Computed values

crystal; theory; interfacial work of separation [J/m2]; d_min (film–substrate) [angstrom]; interfacial dipole energy [eV]
SiC(110) (F4̄3m) on a CaZn₂As₂(101̄1) (P3̄m1) substrate; r2SCAN+rVV10; 1.22; 2.00; 1.50